Fe2CoNi (P4/mmm) by EAM (force field) → elastic stiffness coefficient c44 97.55 GPa, VRH Poisson's ratio 0.353, longitudinal sound speed in the polycrystalline material 4.910 km s⁻¹, polycrystalline shear wave velocity 2.339 km s⁻¹, θD from the mean sound velocity 348.4 K
Mg₂TiSiO₆ (#146) by SevenNet-0 (machine-learned potential) → elastic stiffness coefficient c44 71.07 GPa